DFT results

* V8Cr2Co (space group C2/m): r2SCAN unscreened Drude plasma frequency ħω_p 4.29 eV, minimum Drude plasma frequency over polarization directions 3.96 eV, lowest plasmon energy 10.95 eV, plasmonic figure of merit −ε′/ε″ at 633 nm 0.17, solar absorptance at zero transmittance 34 %, fraction of daylight transmitted by a 10-nm-thick film 16 %
* GaTi₃C₂ (space group P6₃/mmc, hexagonal): r2SCAN unscreened Drude plasma frequency ħω_p 3.58 eV, minimum Drude plasma frequency over polarization directions 1.79 eV, lowest plasmon energy 16.61 eV, solar absorptance at zero transmittance 48 %, fraction of daylight transmitted by a 10-nm-thick film 23 %, spectral width of the hyperbolic regime 0.00 eV
* Ga₂Ag₂La (space group P4/nmm, tetragonal): r2SCAN unscreened Drude plasma frequency ħω_p 5.00 eV, minimum Drude plasma frequency over polarization directions 4.43 eV, lowest plasmon energy 11.87 eV, plasmonic figure of merit −ε′/ε″ at 633 nm 0.65, solar absorptance at zero transmittance 36 %, fraction of daylight transmitted by a 10-nm-thick film 34 %
* Ag₅Ge₂O₆ (space group P3̄1m, trigonal): r2SCAN unscreened Drude plasma frequency ħω_p 2.36 eV, minimum Drude plasma frequency over polarization directions 1.21 eV, interband absorption edge 0.95 eV, solar absorptance at zero transmittance 72 %, fraction of daylight transmitted by a 10-nm-thick film 73 %, spectral width of the hyperbolic regime 0.37 eV